With r2SCAN, we obtain for tetragonal ordered CuGa₀.₅Al₀.₅S₂ (space group I-4) (at 600 K) a frequency at 50% cumulative lattice thermal conductivity for 100 nm grains of 47 1/cm and a frequency at 90% cumulative lattice thermal conductivity for 100 nm grains of 81 1/cm.